Calculated properties

With r2SCAN, we obtain for brucite Mg(OH)2 (remark: the highest of several in any direction) a LO phonon at Γ of 3857 cm⁻¹.